At the r2SCAN with HSE06 band edges level, a nitrogen antisite on the aluminum site in 4H-AlN (Wyckoff position 2a (0, 0, 0)) (remark: further charges may be stable) shows a transition level ε(-1/-2) measured from the VBM of 3.88 eV and a transition level ε(-1/-2) measured down from the CBM of 1.43 eV.